DFT results

Calculations on a substitutional carbon defect (C_O) near the interface of bixbyite In2O3(001) capped with amorphous Al2O3 (0.4 Å into the amorphous Al2O3 from interface 1) with HSE06 (remark: one site in one model; a metastable level; this method missed its lab check) yield a charge-transition level (-1/-2) above the valence band edge of bixbyite In2O3 of 2.37 eV.